{"compound": "ZrGa2-type TiAl2", "method": "r2SCAN meta-GGA", "density of states within about 0.2 eV of the Fermi level [states/eV per atom]": 0.392}
{"compound": "(1 0 0)-oriented Zr2N surface", "space_group": "P42/mnm, tetragonal", "system": "13.4 Å slab", "method": "DFT (PBE)", "density of states within about 0.2 eV of the Fermi level [states/eV per atom]": 0.796}